Q: What does r2SCAN+rVV10 give for Fm-3m CsF(100) on R-3m Cs2O(0001)?
A: The W_sep is 0.167 J m-2, the shortest interatomic distance across the interface is 3.30 Å and the dipole potential step across the interface is -0.472 eV.

Q: What does r2SCAN+rVV10 give for a film of rhombohedral BaTiF₆(11-20) on tetragonal SrCu₂O₂(101)?
A: The W_sep is 0.607 J m-2, the shortest interatomic distance across the interface is 2.12 Å and the dipole potential step across the interface is 1.37 eV.